Calculated properties

When triclinic C7H16N2O4S (space group No. 2) is calculated with r2SCAN+rVV10, the volume is 7.9 Å³/atom. When La3ZnAl3 (space group C2/m) is calculated with DFT-r2SCAN, the volume is 26.7 Å³/atom. When monoclinic Ti3CoZn (space group No. 11) is calculated with DFT-r2SCAN, the volume is 15.3 Å³/atom. When rhombohedral LuCmN2 (space group No. 166) is calculated with DFT-r2SCAN, the volume is 14.6 Å³/atom. When trigonal V3CrGa2C2 (space group No. 156) is calculated with DFT-r2SCAN, the volume is 11.7 Å³/atom. When orthorhombic NaYb2TaO6 (space group No. 31) is calculated with DFT-r2SCAN, the volume is 13.5 Å³/atom. We ran DFT-r2SCAN on rhombohedral Cu3Cr3Te8 (space group No. 166) and found that its volume is 24.9 Å³/atom. When monoclinic Sc8FeAl2 (space group No. 12) is calculated with DFT-r2SCAN, the volume is 21.4 Å³/atom. We ran DFT-r2SCAN on cubic ZrCo4Zn (space group No. 216) and found that its volume is 13.0 Å³/atom. We ran DFT-r2SCAN on MgPtGa2 (space group Cmcm) and found that its volume is 17.0 Å³/atom. When Dy4NiGa12 (space group Im-3m) is calculated with DFT-r2SCAN, the volume is 18.1 Å³/atom. When Cs2CeHoSe4 (space group P-3m1) is calculated with r2SCAN+rVV10, the volume is 33.1 Å³/atom. When triclinic C4H10CaN8O6 (space group No. 2) is calculated with r2SCAN+rVV10, the volume is 9.0 Å³/atom. When CaP2S6 (space group C2/c) is calculated with DFT-r2SCAN, the volume is 23.8 Å³/atom. When orthorhombic WNiRh2 (space group No. 59) is calculated with DFT-r2SCAN, the volume is 13.3 Å³/atom. We ran r2SCAN+U on monoclinic AgCoTeO6 (space group No. 9) and found that its volume is 11.6 Å³/atom.